First-principles data

formula, functional, remark, result
AlGaN (81.25% Al)/AlN on a (0001) Al0.5Ga0.5N substrate, HSE06+SOC, -, conduction band lineup (AlN measured from Al0.8125Ga0.1875N) 0.368 eV; calculated band gap of Al0.8125Ga0.1875N 4.926 eV; calculated band gap of AlN 5.356 eV
"cubic C(110) grown on rutile RuO2(100), which rearranged", r²SCAN+rVV10, this method missed its lab check, film electronic permittivity (out-of-plane) 5.92
film of orthorhombic LaOS(201) on chalcopyrite MgGeAs2(001), r²SCAN+rVV10 with HSE06 band edges, -, valence band lineup (LaOS measured from MgGeAs2) -0.68 eV; conduction band lineup (LaOS measured from MgGeAs2) 0.32 eV
film of Pt(111) on PbO(001) (litharge structure), r²SCAN+rVV10, -, interfacial distance 2.47 Å
tetragonal Mo3B2(100) grown on rhombohedral Bi(01-12), r²SCAN+rVV10, -, ideal work of separation 2.52 J/m²; closest atomic contact across the interface 2.54 Å; work function of Mo3B2 minus that of Bi -0.30 eV
film of cubic BAs(110) on cubic BeS(110), r²SCAN+rVV10 with dielectric-dependent hybrid r²SCAN band edges, -, valence band lineup (BAs measured from BeS) 2.88 eV
WSeS/Mo0.75W0.25Se2 van der Waals heterostructure, r²SCAN+rVV10 with HSE06 band edges, this method failed a lab check: barrier for holes, valence band lineup (Mo0.75W0.25Se2 measured from WSeS) 0.357 eV
film of Hf(0001) on NaF(001) (rock salt structure), r²SCAN+rVV10, this method failed a lab check: a work of adhesion's change between two substrates, ideal work of separation 0.52 J/m²; work of adhesion (capped at twice the metal surface energy) 0.52 J/m²; Young–Dupré contact angle 139 degrees
Ag(111) on HfSiO4(101) (zircon structure), r²SCAN+rVV10 with HSE06 band edges, -, n-type Schottky barrier height 3.69 eV
R-3 NiTiO3(10-11) on I4/mmm Ba2ZrS4(001), r²SCAN+rVV10 with HSE06 band edges, -, valence band lineup (NiTiO3 measured from Ba2ZrS4) -0.87 eV; conduction band lineup (NiTiO3 measured from Ba2ZrS4) 1.94 eV
antifluorite Ir2P(100) grown on rock-salt MgO(100), r²SCAN+rVV10, -, closest atomic contact across the interface 2.28 Å; interface dipole barrier 2.85 eV
film of rhombohedral LaSb5O12(10-14) on orthorhombic Y3TaO7(100), r²SCAN+rVV10 with HSE06 band edges, -, valence band lineup (LaSb5O12 measured from Y3TaO7) 0.31 eV; conduction band lineup (LaSb5O12 measured from Y3TaO7) -0.05 eV
hcp Lu(10-11)/monoclinic GaTe(20-1) contact, r²SCAN+rVV10 with HSE06 band edges, this method failed a lab check: a barrier's change between two metals on one substrate, n-type Schottky barrier height 1.16 eV; p-type Schottky barrier height 0.49 eV
Nb3Ni on amorphous SiO2, r2SCAN meta-GGA, a learned potential made the glass, metal gate effective work function 3.981 eV; vacuum work function of the electrode cleaved from the insulator 4.058 eV
spinel Co3O4(111) grown on monoclinic ScAl3N4(010) [wurtzite (11-20)], r²SCAN+rVV10, -, ideal work of separation 1.96 J/m²; closest atomic contact across the interface 1.91 Å; interface dipole barrier -0.13 eV
C15 HfMo2(100)/tetragonal Cu2HgGeS4(001) contact, r²SCAN+rVV10 with HSE06 band edges, this method failed a lab check: a barrier's change between two metals on one substrate, n-type Schottky barrier height 0.59 eV; p-type Schottky barrier height 0.50 eV